DFT results

substitutional O at a lattice site 4.6 Å below the stepped Ir(211) surface, oxygen relaxes away from the ideal site / r²SCAN+rVV10 on rescaled rev-vdW-DF2 geometries (remark: the same calculation in rev-vdW-DF2 missed its lab check on pure metals) / O_Ir defect formation energy with chemical potentials from gas-phase H2O minus H2 for O and the elemental solid for Ir 4.19 eV
SiBr4 on amorphous Al2O3 with 7.2 OH/nm², molecularly adsorbed at 0.90 per nm² / rev-vdW-DF2//r²SCAN+rVV10 (remark: not checked against measurements; one small patch, and a learned potential made the glass; the surface is metastable, as it has a lower form; at best metastable, as a reacted form is lower in r2SCAN+rVV10) / ΔE_ads (negative means binding) -0.81 eV
gaseous Ge(vinyl)3, name: trivinylgermanium / ωB97M-V//ωB97X-D3(BJ) / positive-ion energy change on relaxing from the neutral's geometry -0.80 eV / anion relaxation energy (E_relaxed − E_neutral geometry) -0.68 eV
superlattice of alternating (111) layers of perovskite SrTiO3 and SrZrO3, layers 1 and 1 cation planes thick, unstressed P21/c cell, pseudo-cubic axes ordered a ≤ b ≤ c, one domain at 0 K, strain held fixed / r²SCAN+rVV10 with PBEsol's Born charges and ε∞ (remark: this method missed its lab check; omits the quantum motion that keeps real SrTiO3 non-polar) / average static dielectric constant 67.1 / out-of-plane static relative permittivity 62.3 / static dielectric constant ε_0 in the a direction 67.0 / static dielectric constant along b 67.1 / static permittivity parallel to the c axis 67.1